crystal  symmetry  case  method  remark  maximum zone-center phonon frequency (no LO-TO splitting) [cm⁻¹]
orthorhombic TlPSSe2  Immm  in the unit cell of CsPSSe2  PBEsol  without LO-TO splitting  501
Sn7SSe5Te  R3m  -  PET-OMat-S (machine-learned potential)  without LO-TO splitting  194
monoclinic Rb2InScS4  P2/m  in the unit cell of Rb2YScS4  r2SCAN+D3(BJ)-ATM  without LO-TO splitting  293
Ga4NP2Sb  Pmm2  -  PBEsol  without LO-TO splitting  414